Calculations on the (11-20) facet of ScAlN2 (P3m1) (thickness t = 6.7 Å) with PET-OMat-S (machine-learned potential) yield a surface energy of 1.4 J/m2.
Calculations on the (110) facet of Hf6C5 (C2/m) (thickness t = 9.4 Å) with PBEsol (remark: doubtful: it includes the strain energy of another functional's geometry) yield a surface energy of 3.0 J/m2.
With PBEsol, we obtain for the (11-20) surface of AlBNAs (R3m) (6.5 Å film) a surface energy of 1.2 J/m2.
With CHGNet 0.3.0 (machine-learned potential), we obtain for the (010) surface of LaY3O6 (Cm) (3.7 Å film) a surface energy of 0.9 J/m2.
With PBE, we obtain for the (100) surface of NbMo (Cmmm) (9.7 Å film) a surface energy of 3.1 J/m2.
As measured, Ni (Fm-3m) has a mean surface energy of 2.28 J/m². Calculations on the (111) facet of nickel (Fm-3m) (thickness t = 8.0 Å) with PBE (remark: doubtful: it includes the strain energy of another functional's geometry) yield a surface energy of 1.9 J/m2.
With PET-OMAD-S (machine-learned potential), we obtain for the (010) facet of B2NAs (C2/m) (thickness t = 6.6 Å) a surface energy of 0.5 J/m2.
Calculations on the (11-20) facet of Ba2PCl (R-3m) (thickness t = 6.9 Å) with r2SCAN yield a surface energy of 0.7 J/m2.